First-principles data

Mn2SCl2 (C2/m), neutral S antisite on the Cl site, 30-atom simulation cell, with respect to the elemental phases
functional: rVV10
formation energy: 1.34 eV

rocksalt CeSb(001) surface, film 9.4 angstroms in thickness
functional: PBEsol
work function: 3.60 eV